Calculated properties

We ran r2SCAN on HSE06 geometries on K_i in α-quartz silicon dioxide (charge 0, spin 1/2, about C1 symmetry, nucleus: O with 2 Si at 1.58 to 1.68 Å, 1.68 Å from the atom with the most spin) (remark: this charge is never the stable one) and found that its C_Q(¹⁷O) is -4.13 MHz and its site spin magnetisation (Voronoi-cell integration) is 0.104 electrons.
We ran r2SCAN on HSE06 geometries on B on C's site next to N on C's site in C in Fd-3m (charge -1, spin 1/2, about Cs symmetry, nucleus: C with 4 C at 1.48 to 1.55 Å, 1.48 Å from the atom with the most spin, mean of 2 alike) (remark: in a test radical the isotropic part was over 25% off the all-electron value) and found that its ¹³C isotropic hyperfine parameter a_iso is -23.9 MHz and its b(¹³C) (where A∥ = a + 2b) is 0.78 MHz.
When an In atom (bonded to 5 O at 2.08 to 2.27 Å) in amorphous In-Ga-Zn oxide (In:Ga:Zn = 1:4:1) (defect-free, quenched sample 5) is calculated with r²SCAN (remark: such values missed their lab check, which had only other elements; a learned potential made the glass; the sign means little, as η is near 1), the nuclear quadrupole interaction constant C_Q(¹¹⁵In) is -162 MHz and the η (EFG) is 0.96.
When the band of the bend of NH bonded to Hf and two Si (the higher in wavenumber of 2 such; one mode per cell) at the reacting site after the step N-H* + Hf(NMe2)4 → N-Hf(NMe2)3* + HNMe2 on a-Si3N4 with NH2 and NH surface densities of 4.3 and 4.3 nm⁻² (cell area 1.2 nm²) is calculated with GGA-PBEsol (remark: such values missed their lab check in r2SCAN+rVV10; one small patch, and a learned potential made the glass; the product may have lower forms), the ν̃_harm is 1140 cm-1.
When H transfer from adsorbed CHC to the Si/Ti-terminated C54-TiSi2(131) surface (unit cell with a < b < c) to give C2* and H* is calculated with RPBE//rev-vdW-DF2 (remark: not checked against measurements), the reaction energy at infinite separation of the adsorbed species is 0.21 eV.
We ran RPBE on r2SCAN geometries on vacancy-mediated migration of Zn in NiSi2 (nickel disilicide) in Fm-3m (on the Si sublattice, in a pair with one Si vacancy) (remark: not checked against measurements; an upper bound; activation energies built on it missed their lab check) and found that its activation energy for migration in three dimensions is 1.23 eV and its highest saddle-point energy for solute jumps, relative to the most stable solute–vacancy pair is 0.81 eV.
When an O atom (bonded to 3 Ga at 1.85 to 1.89 Å) (the higher in coupling of 2 such) in amorphous Ga2O3 (defect-free, quenched sample 8) is calculated with r²SCAN (remark: such values missed their lab check; a learned potential made the glass), the ¹⁷O NMR quadrupolar coupling parameter C_Q is 6.38 MHz and the η (EFG) is 0.31.
When aqueous-phase Si-N cleavage by HF + H3PO4 in Si(NH2)3-NHSiH3 (SiN cluster model) (explicit solvation by 3 extra waters, 1 molar etchant in preassociated form, associative channel) is calculated with ωB97M-V/C-PCM//B3LYP-D4 (remark: this method missed its lab check), the Gibbs free energy of the fourth intermediate (adduct) relative to the separated reactants at 25 °C is -95.5 kJ mol⁻¹ and the G(TS5, Si–N cleavage) − G(separated reactants) at 25 °C is -54.8 kJ mol⁻¹.
We ran r2SCAN+rVV10 on a SnS2/CuGaP2Se6 heterostructure (monolayer on polar monolayer) (supercell √3×√3 over 1×1, rotated 30°, polar layer adapted to fit, change from the polar dipole pointing away from SnS2 to pointing toward SnS2) (remark: not checked against measurements) and found that its energy change per unit area is -1.31 meV/Å², its change in the vacuum electrostatic potential offset V_top − V_bottom is 0.640 V, its change in ΔE_C (E_C of SnS2 minus E_C of the polar layer) is -0.250 eV and its average ESP shift at SnS2 sites relative to polar-layer sites is 0.290 V.
When Pt_Zn in B4 zinc(II) oxide (ground-state configuration in each charge state) is calculated with HSE (remark: the spin is unsure; not checked against measurements), the lowest eigenvalue of the elastic dipole tensor in charge state 0 (positive for lattice expansion) is 2.1 eV, the P_2 (q = 0), elastic dipole tensor eigenvalue with P_1 ≤ P_2 ≤ P_3 (positive for expansion) is 7.6 eV and the largest principal value of the elastic dipole tensor in charge state 0 (positive for lattice expansion) is 14.8 eV.
We ran DD-PBE0 on HSE06 geometries on the (Zn_Ga + Cd_Ga) complex in wurtzite gallium(III) nitride in P6_3mc (charge 0, spin 1, about C1 symmetry, nucleus: Ga with 4 N at 1.90 to 1.95 Å, 3.36 Å from the atom with the most spin) and found that its ⁶⁹Ga quadrupole coupling constant is 15.9 MHz and its site spin magnetisation (Voronoi-cell integration) is -0.004 electrons.
We ran PBEsol on HSE06 geometries on the (Sc_Al + Li_Al) complex in wurtzite aluminum nitride in P6_3mc (charge +1, spin 3/2, about Cs symmetry, nucleus: N with 3 Al at 1.91 to 1.94 Å and 1 Li at 2.11 Å, with the most spin) and found that its a_iso(¹⁴N) is 4.12 MHz, its ¹⁴N anisotropic hyperfine constant b (A∥ = a + 2b) is 7.84 MHz, its ¹⁴N nuclear quadrupole coupling constant is 3.47 MHz and its site spin magnetisation (Voronoi-cell integration) is 0.539 electrons.
We ran HSE06 ΔSCF on r2SCAN+rVV10 geometries on an In atom (in CH3In; bonded to C, and to 3 O of the surface) of the adsorbed product of the step O-H* + O-InMe2* → (O)2InMe* + CH4 (earlier: InMe3 binds at O-H and loses Me as CH4) on hydroxylated (0001) surface of α-Al2O3 with a bridging OH density of 15.3 nm⁻² (θ = 0.73 nm⁻²) (remark: its lab check passed, but had no case like this; its calibration, in a metal, may not carry over; the product may have lower forms) and found that its E_B(In 3d5/2) (adsorbate-free surface E_vac = 0, calibrated to one experimental line) is 448.60 eV.
When RuO2 (ruthenium(IV) oxide) in P4_2/mnm (rutile type, tensile loading in the [100] direction, transverse and shear stresses relaxed) is calculated with RPBE (remark: the same calculation in r2SCAN missed its lab check; in r2SCAN an instability sets in before the peak), the ideal tensile strength (ITS, first local maximum in true stress) is 35.7 GPa.
When the reaction Si-O + H2 → Si-H + H-O of one molecule with one Si-O bond in Si30B8O72 glass (a borosilicate with cation ratio B:Si = 4:15) (r(Si–O) = 1.62 Å, θ(Si–O–B) = 136°, one bond selected for low E_TS, attacked Si CN = 4 (O), leaving O CN = 1 (B) + 1 (Si)) is calculated with rev-vdW-DF2 on r2SCAN+rVV10 geometries (remark: barely checked against measurements; the glass is a bond-switching model; probably about 0.2 eV too low, to judge by coupled cluster on molecules), the barrier height ΔE‡ relative to the infinitely separated molecule and glass is 2.19 eV and the activation barrier ΔE‡ referenced to the molecule's most stable precursor state at the bond is 2.32 eV.
We ran HSE06 on r2SCAN geometries on a Ga atom (bonded to 4 O at 1.81 to 1.85 Å) in amorphous Ga-Zn mixed oxide with a molar Ga-to-Zn ratio of 2:1 (quenched sample no. 3, free of defects) (remark: such values missed their lab check; a learned potential made the glass; the sign means little, as η is near 1) and found that its ⁷¹Ga QCC (C_Q) is 6.0 MHz.
We ran G0W0@ωB97X-D3(BJ)//ωB97X-D3(BJ) on gaseous MoCl2(OH) (name: dichloro(hydroxo)molybdenum) (remark: not checked against measurements) and found that its E_B of occupied level 7 (numbered from the HOMO, degenerate levels grouped) is 12.5 eV, its E_B of occupied level 8 (numbered from the HOMO, degenerate levels grouped) is 12.5 eV, its E_B of occupied level 9 (numbered from the HOMO, degenerate levels grouped) is 12.9 eV, its E_B of occupied level 10 (numbered from the HOMO, degenerate levels grouped) is 13.4 eV, its E_B of occupied level 11 (numbered from the HOMO, degenerate levels grouped) is 13.6 eV and its E_B of occupied level 12 (numbered from the HOMO, degenerate levels grouped) is 13.7 eV.
We ran r²SCAN on the (v_Al + N_i) complex in Al3Sc (scandium trialuminide) in Pm-3m and found that its Ω_rel (supercell size: 216 sites) is 3.8 Å^3, its nearest defect atom–Al distance is 1.92 Å, its distance from the N defect atom to the center of the vacant site is 2.21 Å and its Bader net charge of the nitrogen atom forming the defect is -2.47 e.
We ran r²SCAN on the (Si_Ge + Hf_Ge) complex in alpha-quartz germania (charge 0, C1 symmetry, local vibrational mode: the 8th highest of 9, in a phonon gap) and found that its normalized kinetic energy distribution (KED) weight in the mode for a neighboring O atom 1.64 Å away from the defect's Si is 0.24, its normalized kinetic energy distribution (KED) weight in the mode for a neighboring O atom 1.63 Å away from the defect's Si is 0.21, its normalized kinetic energy distribution (KED) weight in the mode for a neighboring O atom 1.62 Å away from the defect's Si is 0.19, its normalized kinetic energy distribution (KED) weight in the mode for a neighboring O atom 1.61 Å away from the defect's Si is 0.11 and its KE(defect Si)/KE(mode) is 0.11.
We ran rev-vdW-DF2 on the reaction Al(dmap)I2* → Al(dmap)I* + I* on Al/Ni-terminated NiAl(110) (dmap: 1-dimethylamino-2-propoxide) (remark: the barrier may be too low, as DFT didn't follow the whole path) and found that its d(Al–I) at the transition state for the bond being cleaved is 3.64 Å, its modulus of the imaginary harmonic frequency of the transition structure on a rigid slab is 10 cm-1, its net charge on the adsorbate at the saddle point (Bader partitioning) is -0.44 e and its ΔZPE‡ (forward) is -0.01 eV.
When the step MoOF4* + Si* → MoOF3* + SiF* on Mo(110) with a preadsorbed Si coverage of 10.7 nm⁻² (surface cell area 1.12 nm²) is calculated with optB88-vdW//rev-vdW-DF2 (remark: the same calculation in rev-vdW-DF2 missed its lab check on clean surfaces' barriers; an adsorbed state may be short-lived; a lower path, on which other bonds change too, may exist; the barrier may be too low, as DFT didn't follow the whole path; DFT didn't follow the whole path), the E_a relative to separately adsorbed reactants is 0.54 eV.
When an ordered alloy with arsenic at a site fraction x = 1/16 on the germanium sublattice of Ge (germanium) in Fd-3m (charge-neutral Ge15As cell with F-43m symmetry) is calculated with RPBE, the mean lattice parameter ⟨a⟩ (host-cell basis) is 5.855 Å.
We ran LAK on r2SCAN geometries on an O atom (bonded to 1 In, 1 Ga and 1 Zn; 2.96 Å from the defect) at interstitial H (charge +1; as a hydroxyl; nearest metals Zn at 2.4 Å, Ga at 2.4 Å, Zn at 2.6 Å, In at 2.7 Å and Ga at 3.3 Å) in amorphous In-Ga-Zn oxide (In:Ga:Zn = 1:1:4) (remark: such values missed their lab check; a learned potential made the glass; includes a lasting rearrangement of the glass) and found that its ¹⁷O NMR quadrupolar coupling parameter C_Q is 4.35 MHz.
We ran r²SCAN on an In atom (with a share of the trapped electrons; neighbours O at 2.08, 2.14, 2.19, 2.29 and 2.43 Å; nearest metal Ga at 2.85 Å; 2.31 Å from the defect) at an O vacancy (charge 0; the missing O was bonded to 3 In and 1 Ga; nearest metals In at 1.5 Å, Ga at 1.8 Å, In at 2.3 Å, In at 2.4 Å and Zn at 3.0 Å) in amorphous indium gallium zinc oxide with an atomic ratio of In:Ga:Zn = 3:1:2 (remark: not checked against measurements; a learned potential made the glass; it may ionize in a larger cell; with the core hole its sign may differ) and found that its In 1s binding energy shift in the initial-state approximation, relative to the In mean in the pristine film is 0.24 eV and its initial-state ΔBE(In 1s) vs. the same atom without the defect is 0.46 eV.
When W on Hf's site next to interstitial H in HfZrO4 in Pc (polar orthorhombic phase, Hf and Zr in alternate (001) planes, charge +1, spin 1, about C1 symmetry, nucleus: O with 1 H at 0.97 Å, 1 W at 2.13 Å, 1 Hf at 2.27 Å and 1 Zr at 2.36 Å, 2.13 Å from the atom with the most spin) is calculated with r2SCAN on HSE06 geometries, the C_Q(¹⁷O) is -5.79 MHz and the site spin magnetisation (Voronoi-cell integration) is 0.046 electrons.
We ran optB88-vdW//rev-vdW-DF2 on Rh(CH2CHCH2)(CO)2 on Al/Rh-terminated RhAl(110) at an initial Al adatom coverage of 15.8 × 10¹⁴ cm⁻² (surface cell area 1.01 nm²) (remark: the same calculation in rev-vdW-DF2 missed its lab check on clean surfaces; the surface itself rearranges) and found that its adsorption energy, with more negative values meaning stronger binding is -2.27 eV.
When an O atom (of a hydroxyl; neighbours Ga at 1.98 Å (which has 5 O), In at 2.03 Å (4 O); H at 0.990 Å; 0.99 Å from the defect) at interstitial H (charge +1; as a hydroxyl; nearest metals In at 2.4 Å, Ga at 2.4 Å, Ga at 2.5 Å, In at 2.6 Å and In at 3.8 Å) in amorphous In-Ga oxide (In:Ga = 1:1) is calculated with HSE06 on r2SCAN geometries (remark: such values missed their lab check; a learned potential made the glass), the ¹⁷O NMR quadrupolar coupling parameter C_Q is 6.80 MHz and the η (EFG) is 0.27.
When the reaction Ta(NMe2)5 → Ta(NMe2)4* + NMe2* (dissociative adsorption) on bare Pt(111) facet (1.07 nm² surface cell) is calculated with RPBE//r2SCAN+rVV10 (remark: r2SCAN+rVV10 missed its lab check on barriers; a higher saddle may lie on the way; crowded by its periodic images; its electronic state is in doubt; the saddle covers only a later part of the step; the saddle may be that of another motion), the activation barrier, largest rise from a minimum to a saddle is -0.03 eV, the E_TS relative to separated reactants is 2.42 eV and the overall activation energy, largest rise from any state to a later one is 2.45 eV.
We ran r²SCAN on Br:CdSe in the wurtzite (P6₃mc) structure at [Br] = 2.4×10²⁰ cm⁻³, i.e. 1.39% of the Se sites (neutral dopant repeated periodically, cell clamped at the dopant-free r2SCAN+rVV10 lattice, SO coupling ignored) (remark: not checked against measurements) and found that its E_F − E_C (undoped host with the same number of electrons in jellium) is 0.815 eV.
We ran G0W0@ωB97X-D3(BJ)//ωB97X-D3(BJ) on gaseous GaBr3(thf) (name: tribromo(tetrahydrofuran)gallium) (remark: not checked against measurements) and found that its E_B of occupied level 20 (numbered from the HOMO, degenerate levels grouped) is 23.8 eV, its E_B of occupied level 21 (numbered from the HOMO, degenerate levels grouped) is 25.1 eV, its E_B of occupied level 22 (numbered from the HOMO, degenerate levels grouped) is 26.2 eV, its E_B of occupied level 23 (numbered from the HOMO, degenerate levels grouped) is 27.0 eV, its E_B of occupied level 24 (numbered from the HOMO, degenerate levels grouped) is 27.0 eV and its E_B of occupied level 25 (numbered from the HOMO, degenerate levels grouped) is 27.2 eV.
We ran HSE on a near-interface H-decorated P_C defect in the polar-face SiO2/4H-SiC stack (3.8 Å deep in 4H-SiC, interface 1, Si-face (0001) 4H-SiC/SiO2) (remark: one site in one model; a metastable level; the passivant doesn't stay bonded at the defect; this method missed its lab check) and found that its E(+2/+1) − E_V in terms of the 4H-SiC valence band edge is 1.86 eV and its E(+1/0) − E_V in terms of the 4H-SiC valence band edge is 0.83 eV.
We ran HSE on an As vacancy near the interface of Al2O3 on As-terminated GaAs(001) (0.7 Å beneath the top (001) surface of GaAs, As-terminated, in contact with Al2O3, interface 1) (remark: one site in one model; includes a wider rearrangement of the stack; the defect moves or rebonds away from this site; this method missed its lab check) and found that its (0/-1) charge transition level above the VBM of GaAs is 0.37 eV.